Calculations on gaseous SeO2 (name: selenium dioxide) with ωB97M-V//ωB97X-D3(BJ) yield an O 2p character of the vertically ionized orbital of 87 %, a Se 4s character of the vertically ionized orbital of 6 %, a Se 4p character of the vertically ionized orbital of 4 % and an RMS radius of the orbital vacated by vertical ionization of 1.4 Å.
Calculations on gaseous SnCl3(OSiH3) (name: trichloro(siloxo)tin) with ωB97M-V//ωB97X-D3(BJ) yield an O 2p character of the vertically ionized orbital of 52 %, a H 1s character of the vertically ionized orbital of 33 %, a Si 3p character of the vertically ionized orbital of 7 %, a Cl 3p character of the vertically ionized orbital of 6 % and an RMS radius of the orbital vacated by vertical ionization of 1.9 Å.
Calculations on gaseous TiO(OH)2 (name: dihydroxooxotitanium) with ωB97M-V//ωB97X-D3(BJ) yield an O 2p character of the vertically ionized orbital of 84 %, a Ti 3d character of the vertically ionized orbital of 13 % and an RMS radius of the orbital vacated by vertical ionization of 1.1 Å.
Calculations on gaseous TaO(OMe)3 (name: trimethoxooxotantalum) with ωB97M-V//ωB97X-D3(BJ) yield an O 2p character of the vertically ionized orbital of 78 %, a H 1s character of the vertically ionized orbital of 14 %, a C 2p character of the vertically ionized orbital of 7 % and an RMS radius of the orbital vacated by vertical ionization of 2.5 Å.
Calculations on gaseous SnH3(OH) (name: trihydrido(hydroxo)tin) with ωB97M-V//ωB97X-D3(BJ) yield an O 2p character of the vertically ionized orbital of 69 %, a H 1s character of the vertically ionized orbital of 25 %, a Sn 5p character of the vertically ionized orbital of 4 % and an RMS radius of the orbital vacated by vertical ionization of 1.7 Å.
Calculations on gaseous TaF4(OiPr) (name: tetrafluoro(isopropoxo)tantalum) with ωB97M-V//ωB97X-D3(BJ) yield an O 2p character of the vertically ionized orbital of 45 %, a C 2p character of the vertically ionized orbital of 36 %, a F 2p character of the vertically ionized orbital of 7 %, a H 1s character of the vertically ionized orbital of 5 % and an RMS radius of the orbital vacated by vertical ionization of 1.8 Å.
Calculations on gaseous Rh(acac)3 (name: tris(acetylacetonato)rhodium) with ωB97M-V//ωB97X-D3(BJ) yield an O 2p character of the vertically ionized orbital of 37 %, a C 2p character of the vertically ionized orbital of 37 %, a Rh 4d character of the vertically ionized orbital of 23 % and an RMS radius of the orbital vacated by vertical ionization of 2.1 Å.
Calculations on gaseous GaCl2(OMe) (name: dichloro(methoxo)gallium) with ωB97M-V//ωB97X-D3(BJ) yield an O 2p character of the vertically ionized orbital of 71 %, a H 1s character of the vertically ionized orbital of 13 %, a C 2p character of the vertically ionized orbital of 7 %, a Cl 3p character of the vertically ionized orbital of 5 % and an RMS radius of the orbital vacated by vertical ionization of 1.5 Å.
Calculations on gaseous SO2F2 (name: sulfuryl fluoride) with ωB97M-V//ωB97X-D3(BJ) yield an O 2p character of the vertically ionized orbital of 91 %, a F 2p character of the vertically ionized orbital of 7 % and an RMS radius of the orbital vacated by vertical ionization of 1.5 Å.
Calculations on gaseous SnCl3(OCH2CF3) (name: trichloro(2,2,2-trifluoroethoxo)tin) with ωB97M-V//ωB97X-D3(BJ) yield an O 2p character of the vertically ionized orbital of 70 %, a C 2p character of the vertically ionized orbital of 8 %, a Cl 3p character of the vertically ionized orbital of 6 %, a F 2p character of the vertically ionized orbital of 6 %, a H 1s character of the vertically ionized orbital of 5 % and an RMS radius of the orbital vacated by vertical ionization of 1.6 Å.
Calculations on gaseous AlOI (name: iodooxoaluminium) with ωB97M-V//ωB97X-D3(BJ) yield an O 2p character of the vertically ionized orbital of 86 %, an Al 3p character of the vertically ionized orbital of 9 % and an RMS radius of the orbital vacated by vertical ionization of 1.1 Å.
With ωB97M-V//ωB97X-D3(BJ), we obtain for gaseous Ga(O2CH)3 (name: tris(formato)gallium) an O 2p character of the vertically ionized orbital of 94 % and an RMS radius of the orbital vacated by vertical ionization of 2.2 Å.
Calculations on gaseous SO2Cl (name: chlorodioxosulfur) with ωB97M-V//ωB97X-D3(BJ) yield an O 2p character of the vertically ionized orbital of 41 %, a Cl 3p character of the vertically ionized orbital of 22 %, a S 3p character of the vertically ionized orbital of 17 %, a S 3s character of the vertically ionized orbital of 15 %, a proportion of the orbital losing an electron on vertical ionization that is not described by the free atoms' occupied shells of 6 % and an RMS radius of the orbital vacated by vertical ionization of 1.7 Å.
With ωB97M-V//ωB97X-D3(BJ), we obtain for gaseous GaH2(OtBu) (name: (tert-butoxo)dihydridogallium) an O 2p character of the vertically ionized orbital of 64 %, a C 2p character of the vertically ionized orbital of 22 %, a Ga 4p character of the vertically ionized orbital of 5 % and an RMS radius of the orbital vacated by vertical ionization of 1.5 Å.
Calculations on gaseous B(OMe)3 (name: trimethoxyborane) with ωB97M-V//ωB97X-D3(BJ) yield an O 2p character of the vertically ionized orbital of 77 %, a H 1s character of the vertically ionized orbital of 15 %, a C 2p character of the vertically ionized orbital of 7 % and an RMS radius of the orbital vacated by vertical ionization of 1.8 Å.
Calculations on gaseous Ti(OH)4 (name: tetrahydroxotitanium) with ωB97M-V//ωB97X-D3(BJ) yield an O 2p character of the vertically ionized orbital of 97 % and an RMS radius of the orbital vacated by vertical ionization of 1.7 Å.
Calculations on gaseous SnO2 (name: tin dioxide) with ωB97M-V//ωB97X-D3(BJ) yield an O 2p character of the vertically ionized orbital of 94 %, a Sn 5p character of the vertically ionized orbital of 4 % and an RMS radius of the orbital vacated by vertical ionization of 1.4 Å.
Calculations on gaseous PdO(OH) (name: hydroxooxopalladium) with ωB97M-V//ωB97X-D3(BJ) (remark: spin-contaminated) yield an O 2p character of the vertically ionized orbital of 82 %, a Pd 4d character of the vertically ionized orbital of 17 % and an RMS radius of the orbital vacated by vertical ionization of 1.2 Å.
With ωB97M-V//ωB97X-D3(BJ), we obtain for gaseous Zn(O2CH)2 (name: bis(formato)zinc) an O 2p character of the vertically ionized orbital of 93 %, a Zn 3d character of the vertically ionized orbital of 5 % and an RMS radius of the orbital vacated by vertical ionization of 2.2 Å.
Calculations on gaseous SiH2(OH)2 (name: dihydroxysilane) with ωB97M-V//ωB97X-D3(BJ) yield an O 2p character of the vertically ionized orbital of 46 %, a H 1s character of the vertically ionized orbital of 40 %, a Si 3p character of the vertically ionized orbital of 10 % and an RMS radius of the orbital vacated by vertical ionization of 1.7 Å.
With ωB97M-V//ωB97X-D3(BJ), we obtain for gaseous Mg(OEt)2 (name: diethoxomagnesium) an O 2p character of the vertically ionized orbital of 73 %, a H 1s character of the vertically ionized orbital of 18 %, a C 2p character of the vertically ionized orbital of 7 % and an RMS radius of the orbital vacated by vertical ionization of 2.6 Å.
Calculations on gaseous TiCl(OMe)3 (name: chlorotrimethoxotitanium) with ωB97M-V//ωB97X-D3(BJ) yield an O 2p character of the vertically ionized orbital of 46 %, a Cl 3p character of the vertically ionized orbital of 40 %, a H 1s character of the vertically ionized orbital of 8 %, a C 2p character of the vertically ionized orbital of 4 % and an RMS radius of the orbital vacated by vertical ionization of 2.2 Å.
Calculations on gaseous AlF3(thf) (name: trifluoro(tetrahydrofuran)aluminium) with ωB97M-V//ωB97X-D3(BJ) yield an O 2p character of the vertically ionized orbital of 55 %, a H 1s character of the vertically ionized orbital of 22 %, a C 2p character of the vertically ionized orbital of 17 %, a F 2p character of the vertically ionized orbital of 4 % and an RMS radius of the orbital vacated by vertical ionization of 1.6 Å.
Calculations on gaseous MnO(OH)2 (name: dihydroxooxomanganese) with ωB97M-V//ωB97X-D3(BJ) (remark: spin-contaminated) yield an O 2p character of the vertically ionized orbital of 74 %, a Mn 3d character of the vertically ionized orbital of 25 % and an RMS radius of the orbital vacated by vertical ionization of 1.2 Å.